Computed values

SrYAgSeTe2 [Cmcm] | SevenNet-0 (machine-learned potential) | θD from elastic constants 177.1 K
CsBiS2 [R3m] | GGA-PBEsol | θD from elastic constants 205.2 K
RbTlGe2Cl6 [R3] | r²SCAN (remark: doubtful: it relaxed to a cell whose proportions differ from the given one's by over 8%) | θD from elastic constants 85.68 K
BeCdSe2 [Pna2_1] | MACE-MPA-0 (machine-learned potential) | θD from elastic constants 266.9 K
In2Ga2AlAs5 [I-4m2] | GGA-PBEsol | θD from elastic constants 293.3 K
W7Ir [C2/m] | GGA-PBEsol | θD from elastic constants 357.2 K
niobium digermanide [I4/mmm] | LDA | θD from elastic constants 513.4 K
Ni5Sn [C2/m] | GGA-PBEsol | θD from elastic constants 399.5 K